Simulation summary

BEEF-vdW run on SrCu (Cmcm) (remark: without LO-TO splitting) finished: ω_max(Γ) = 122 1/cm